Computed values

La2Pd4Ga3Si in C222, no. 21, neutral Ga vacancy (V_Ga) (5-fold site), supercell of 30 atoms by BEEF-vdW -> density of states within about 0.4 eV of the Fermi energy 0.574 states/eV per atom
FeCo4Pt6Cu in Pmm2 by DFT-PBEsol -> density of states within about 0.4 eV of the Fermi energy 1.057 states/eV per atom, spin polarization near the Fermi level -49.62 %, maximum site-projected spin moment 2.941 μB
Au7AgIn2Sn2 in C2/m, no. 12, Sb replacing Sn (Sb_Sn), 1 out of 4 by DFT-HSE06 (remark: doubtful) -> density of states within about 0.4 eV of the Fermi energy 0.283 states/eV per atom
FrCrN2 in Fd-3m, no. 227 by DFT-r2SCAN -> density of states within about 0.4 eV of the Fermi energy 0.404 states/eV per atom